DFT results

Crystal & Symmetry & System & Theory & Net spin moment of the cell [μB] & Largest spin moment on one atom [μB] \\
\hline
Na3PuO4 & Fmmm, orthorhombic & neutral Vac_Na (site 3 of 3), supercell of 32 atoms & LDA+U & 11 & 2.524 \\